First-principles data

When an ordered alloy with lithium at a site fraction x = 1/16 on the copper sublattice of Cu (Fm-3m, no. 225) (neutral Im-3m Cu₁₅Li cell, [110] uniaxial tensile loading, all other stresses relaxed to zero) is calculated with RPBE (remark: not checked against measurements; earlier instabilities weren't tested), the ideal tensile strength (first peak of the true stress) is 4.15 GPa, the engineering tensile strain at the peak stress is 7.5 % and the change in the ideal tensile strength from the pure host's is -6.3 %.
We ran PBEsol on HfO₂ (Pca2₁, no. 29) (polar orthorhombic, shortest axis b and longest a, tensile loading along [100] with the other five stress components relaxed) (remark: the same calculation in r2SCAN missed its lab check; the functionals may not fail in the same way) and found that its ideal tensile strength (first peak of the true stress) is 13.0 GPa.
We ran PBEsol on an ordered alloy with tungsten at a site fraction x = 1/16 on the molybdenum sublattice of Mo (Im-3m, no. 229) (uncharged Mo₁₅W ordered cell, symmetry Pm-3m, pulled along [100] under uniaxial stress) (remark: not checked against measurements; earlier instabilities weren't tested) and found that its ideal tensile strength (first peak of the true stress) is 30.1 GPa and its engineering tensile strain at the peak stress is 12.5 %.
When Mo₂C (Pbcn, no. 60) (ζ-Fe₂N-type, axis choice a < c < b, pulled along [010] under uniaxial-stress conditions) is calculated with PBEsol (remark: the same calculation in r2SCAN missed its lab check; the functionals may not fail in the same way; in r2SCAN an instability sets in before the peak), the ideal tensile strength (first peak of the true stress) is 38.4 GPa.
We ran PBEsol on CdS (P6₃mc, no. 186) (WZ, [2-1-10] tension, other σij = 0) (remark: the same calculation in r2SCAN missed its lab check) and found that its ideal tensile strength (first peak of the true stress) is 6.35 GPa.
We ran r²SCAN on ZnO (P63mc) (wurtzite structure, in tension along [10-11], other stresses relaxed) (remark: this method missed its lab check) and found that its ideal tensile strength (first peak of the true stress) is 22.6 GPa and its ratio of the ideal strength to the Young's modulus is 0.205.
We ran RPBE on an ordered alloy with bismuth at a site fraction x = 1/16 on the tungsten sublattice of W (Im-3m, no. 229) (uncharged W₁₅Bi ordered cell, symmetry Pm-3m, pulled along [100] under uniaxial stress) (remark: not checked against measurements; earlier instabilities weren't tested) and found that its ideal tensile strength (first peak of the true stress) is 19.2 GPa, its engineering tensile strain at the peak stress is 15 % and its change in the ideal tensile strength from the pure host's is -29.9 %.
When IrAl₃ (P6₃/mmc, no. 194) (Na₃As-type phase, stretched in the [0001] direction under uniaxial stress conditions) is calculated with PBEsol (remark: the same calculation in r2SCAN missed its lab check), the ideal tensile strength (first peak of the true stress) is 25.0 GPa.
When NbAl₃ (I4/mmm, no. 139) (TiAl3-type (D022) structure, pulled in tension along [100] under a constant hydrostatic pressure of 8 GPa, other stresses allowed to relax, with stress and strain zeroed at the pressurized state) is calculated with r²SCAN (remark: not checked against measurements; in r2SCAN an instability sets in before the peak), the ideal tensile strength (first peak of the true stress) is 28.4 GPa and the engineering tensile strain at the peak stress is 15 %.
When Ti2AlC (P63/mmc) (MAX-phase structure, in tension along [10-10], other stresses relaxed) is calculated with r²SCAN (remark: this method missed its lab check; in r2SCAN an instability sets in before the peak), the ideal tensile strength (first peak of the true stress) is 30.3 GPa and the ratio of the ideal strength to the Young's modulus is 0.100.
We ran PBEsol on an ordered alloy with Cr on 1 of 16 Ru sites in Ru (P63/mmc) (neutral Ru15Cr cell of symmetry P-6m2, in tension along [0001], other stresses relaxed) (remark: not checked against measurements; earlier instabilities weren't tested; the pure host has one before its peak) and found that its ideal tensile strength (first peak of the true stress) is 44.9 GPa, its engineering tensile strain at the peak stress is 11 % and its change in the ideal tensile strength from the pure host's is -5.7 %.
When GaSb (F-43m, no. 216) (constant hydrostatic P = 4 GPa, tension ∥ [100], other σij relaxed, σ and ε referenced to the state under P alone) is calculated with r²SCAN (remark: not checked against measurements), the ideal tensile strength (first peak of the true stress) is 15.8 GPa and the engineering tensile strain at the peak stress is 26.5 %.
When PtAl₂ (Fm-3m, no. 225) (CaF2 prototype, tensile axis ∥ [100], constant hydrostatic P = 8 GPa, other σij relaxed, σ = ε = 0 under pressure alone) is calculated with PBEsol (remark: not checked against measurements; in r2SCAN an instability sets in before the peak), the ideal tensile strength (first peak of the true stress) is 46.0 GPa and the engineering tensile strain at the peak stress is 55 %.
When ZrC (Fm-3m, no. 225) (stretched along [100], otherwise unconstrained) is calculated with r²SCAN (remark: this method missed its lab check; in r2SCAN an instability sets in before the peak), the ideal tensile strength (first peak of the true stress) is 30.7 GPa and the ratio of the ideal strength to the Young's modulus is 0.072.
We ran PBEsol on TiSi₂ (Cmcm, no. 63) (C49 structure, axes a < c < b, uniaxial tension along [100], other stresses relaxed) (remark: the same calculation in r2SCAN missed its lab check; in r2SCAN an instability sets in before the peak) and found that its ideal tensile strength (first peak of the true stress) is 22.1 GPa.
We ran PBEsol on an ordered alloy with silicon at a site fraction x = 1/8 on the nitrogen sublattice of TiN (Fm-3m, no. 225) (neutral Ti8N7Si cell of symmetry Fm-3m, in tension along [100], other stresses relaxed) (remark: not checked against measurements; earlier instabilities weren't tested; the pure host has one before its peak) and found that its ideal tensile strength (first peak of the true stress) is 31.0 GPa, its engineering tensile strain at the peak stress is 15 % and its change in the ideal tensile strength from the pure host's is -6.7 %.